Relaxed structures from a DFT study of the aqueous cleavage of the Si-O bond of Si(OH)2-O in the ring Si(OH)2O(SiH2O)2 (a cluster model of strained SiO2) by H2PO4⁻; 3 further explicit waters

They can include metastable forms and fragments. Learned potentials proposed many of the starting structures.

The reactants' complex (14 H, 12 O, 1 P and 3 Si atoms, charge -1, singlet), relaxed in B3LYP-D4 in a continuum of water:
30
pbc="F F F"
O 0.054 1.456 -1.302
Si -0.613 1.176 0.142
O -1.592 -0.121 0.152
O -1.389 2.53 0.632
Si -1.303 3.487 1.974
O -0.174 2.794 2.961
Si 0.813 1.484 2.807
O 0.553 0.876 1.283
O 1.424 -0.649 -1.992
P 2.547 -1.233 -1.153
O 2.851 -0.216 0.059
O 2.029 -2.576 -0.465
O 3.847 -1.524 -1.82
O -0.562 -2.172 -2.982
O -0.338 -2.523 0.704
O -2.755 -0.908 -2.046
H -2.966 -0.185 -2.657
H -2.088 -0.371 -0.692
H -2.61 3.502 2.656
H -0.861 4.84 1.59
H 0.447 0.47 3.812
H 2.224 1.893 2.913
H 2.052 0.136 0.509
H 1.124 -2.519 -0.029
H 0.605 0.691 -1.656
H 0.198 -1.649 -2.61
H -0.236 -2.597 1.666
H -0.807 -1.668 0.56
H -0.496 -3.042 -2.561
H -1.98 -1.382 -2.455

The products' complex (14 H, 12 O, 1 P and 3 Si atoms, charge -1, singlet), relaxed in B3LYP-D4 in a continuum of water:
30
pbc="F F F"
O 1.678 -0.976 2.168
Si 1.19 0.101 1.047
O 1.809 1.541 1.454
O 1.668 -0.339 -0.443
Si 1.849 -1.424 -1.651
O 1.181 -2.86 -1.239
Si 0.766 -3.932 -0.065
O 0.186 -3.148 1.259
O -1.425 -0.411 -1.182
P -1.779 -0.361 0.368
O -2.871 0.627 0.654
O -1.987 -1.781 0.82
O -0.449 0.219 1.051
O -2.063 3.097 1.378
O -0.5 1.866 -2.13
O 0.291 3.296 0.097
H 1.265 -1.862 2.058
H 1.363 2.308 1.005
H 3.297 -1.618 -1.879
H 1.178 -0.925 -2.864
H -0.256 -4.828 -0.646
H 1.966 -4.671 0.378
H -1.179 2.396 -2.574
H -0.693 -2.66 1.14
H -2.395 2.198 1.107
H -2.739 3.721 1.073
H 0.539 4.224 -0.034
H -1.115 0.469 -1.564
H -0.581 3.308 0.583
H -0.195 2.423 -1.371

An intermediate (14 H, 12 O, 1 P and 3 Si atoms, charge -1, singlet), relaxed in B3LYP-D4 in a continuum of water:
30
pbc="F F F"
O 1.125 -0.638 1.107
Si 0.504 -0.661 -0.477
O 0.159 -2.067 -1.33
O 2.133 -0.604 -1.141
Si 3.089 0.443 -1.919
O 2.227 1.836 -2.186
Si 0.651 2.141 -1.799
O 0.022 0.8 -1.121
O -3.557 -0.365 -0.184
P -2.405 -0.22 0.746
O -2.735 -0.899 2.143
O -2.156 1.318 1.025
O -1.103 -0.88 0.29
O -2.508 -1.946 -2.347
O -0.415 -1.554 3.226
O 0.149 1.74 2.235
H 2.094 -0.643 1.129
H 0.881 -2.321 -1.922
H 3.515 -0.097 -3.231
H 4.28 0.79 -1.109
H 0.604 3.266 -0.839
H -0.099 2.471 -3.029
H -1.899 -1.153 2.648
H -1.3 1.531 1.513
H -2.937 -1.408 -1.649
H -1.584 -2.039 -2.033
H -0.167 -1.025 3.999
H 0.191 -1.257 2.504
H 0.614 2.494 1.841
H 0.627 0.944 1.91
